First-principles data

SrSnP in P4/nmm, r2SCAN structure / HSE06 hybrid DFT (remark: without dispersion, so weakly bound layers or chains may lie too far apart) / ballistic conductance per area (across the (001) plane): 0.132 ×10¹⁵ S/m² / ballistic conductance per area (across the (100) plane): 0.354 ×10¹⁵ S/m² / ballistic conductance per area (across the (110) plane): 0.335 ×10¹⁵ S/m² / ballistic conductance per area (across the (101) plane): 0.322 ×10¹⁵ S/m² / ballistic conductance per area (across the (111) plane): 0.320 ×10¹⁵ S/m²
D022 HfGa3 in I4/mmm / LAK (remark: not checked against measurements) / ballistic conductance per area (across the (001) plane): 0.462 ×10¹⁵ S/m² / ballistic conductance per area (across the (100) plane): 0.525 ×10¹⁵ S/m² / ballistic conductance per area (across the (110) plane): 0.481 ×10¹⁵ S/m² / ballistic conductance per area (across the (101) plane): 0.523 ×10¹⁵ S/m² / ballistic conductance per area (across the (111) plane): 0.484 ×10¹⁵ S/m² / ballistic conductance per area (mean over all planes): 0.498 ×10¹⁵ S/m²
orthorhombic thallium palladium selenide (Tl2PdSe2) in Pbam, structure optimized with r2SCAN, axes chosen so that b > a > c / r²SCAN + spin-orbit coupling (remark: without dispersion, so weakly bound layers or chains may lie too far apart; its Fermi surface is small, so slight doping could change this greatly; it has a gap, or nearly one, in some functional, so may be no metal) / ballistic conductance per area (across the (001) plane): 0.0204 ×10¹⁵ S/m² / ballistic conductance per area (across the (100) plane): 0.0158 ×10¹⁵ S/m² / ballistic conductance per area (across the (010) plane): 0.0241 ×10¹⁵ S/m² / ballistic conductance per area (across the (110) plane): 0.0188 ×10¹⁵ S/m² / ballistic conductance per area (across the (101) plane): 0.0195 ×10¹⁵ S/m² / ballistic conductance per area (across the (011) plane): 0.0211 ×10¹⁵ S/m²
MgPd2 in Pnma, r2SCAN structure, axes b < a < c / HSE06 hybrid DFT / ballistic conductance per area (across the (111) plane): 0.411 ×10¹⁵ S/m²
orthorhombic intermetallic LaNiSn in Pnma, r2SCAN-relaxed structure, b < c < a / DFT (PBEsol) / ballistic conductance per area (across the (001) plane): 0.285 ×10¹⁵ S/m² / ballistic conductance per area (across the (100) plane): 0.381 ×10¹⁵ S/m² / ballistic conductance per area (across the (010) plane): 0.366 ×10¹⁵ S/m² / ballistic conductance per area (across the (110) plane): 0.356 ×10¹⁵ S/m² / ballistic conductance per area (across the (101) plane): 0.341 ×10¹⁵ S/m² / ballistic conductance per area (across the (011) plane): 0.337 ×10¹⁵ S/m²
orthorhombic lutetium telluride (LuTe3) in Cmcm, geometry optimized at the r²SCAN level, axis convention a < c < b / r2SCAN meta-GGA (remark: without dispersion, so weakly bound layers or chains may lie too far apart) / ballistic conductance per area (across the (111) plane): 0.413 ×10¹⁵ S/m²
tetragonal intermetallic CuAuSn in I4/mmm, crystal structure from r2SCAN / DFT (PBEsol) / ballistic conductance per area (across the (001) plane): 0.537 ×10¹⁵ S/m² / ballistic conductance per area (across the (100) plane): 0.757 ×10¹⁵ S/m² / ballistic conductance per area (across the (110) plane): 0.730 ×10¹⁵ S/m² / ballistic conductance per area (across the (101) plane): 0.757 ×10¹⁵ S/m² / ballistic conductance per area (across the (111) plane): 0.733 ×10¹⁵ S/m²
BaNi2Si2 in Cmcm, r2SCAN structure, axes b < a < c / LAK / ballistic conductance per area (across the (111) plane): 0.302 ×10¹⁵ S/m²
orthorhombic vanadium boride (V3B4) in Immm / RPBE (remark: not checked against measurements) / ballistic conductance per area (across the (001) plane): 0.723 ×10¹⁵ S/m² / ballistic conductance per area (across the (100) plane): 0.895 ×10¹⁵ S/m² / ballistic conductance per area (across the (010) plane): 0.784 ×10¹⁵ S/m² / ballistic conductance per area (across the (110) plane): 0.802 ×10¹⁵ S/m² / ballistic conductance per area (across the (101) plane): 0.888 ×10¹⁵ S/m² / ballistic conductance per area (across the (011) plane): 0.781 ×10¹⁵ S/m²
rock-salt TaC in Fm-3m / TASK (remark: not checked against measurements) / ballistic conductance per area (across the (001) plane): 0.943 ×10¹⁵ S/m² / ballistic conductance per area (across the (110) plane): 1.08 ×10¹⁵ S/m² / ballistic conductance per area (across the (111) plane): 1.14 ×10¹⁵ S/m² / ballistic conductance per area (mean over all planes): 1.07 ×10¹⁵ S/m²
Nb5GaSn2 in I4/mcm, r2SCAN structure / LAK / ballistic conductance per area (across the (001) plane): 0.406 ×10¹⁵ S/m² / ballistic conductance per area (across the (100) plane): 0.281 ×10¹⁵ S/m² / ballistic conductance per area (across the (110) plane): 0.283 ×10¹⁵ S/m² / ballistic conductance per area (across the (101) plane): 0.399 ×10¹⁵ S/m² / ballistic conductance per area (across the (111) plane): 0.386 ×10¹⁵ S/m²
L10 AuCu in P4/mmm, crystal structure from r2SCAN / LAK (remark: the lattice has imaginary phonons at 295 K in one or more functionals) / ballistic conductance per area (across the (001) plane): 0.873 ×10¹⁵ S/m² / ballistic conductance per area (across the (100) plane): 1.01 ×10¹⁵ S/m² / ballistic conductance per area (across the (110) plane): 0.963 ×10¹⁵ S/m² / ballistic conductance per area (across the (101) plane): 0.929 ×10¹⁵ S/m² / ballistic conductance per area (across the (111) plane): 0.980 ×10¹⁵ S/m²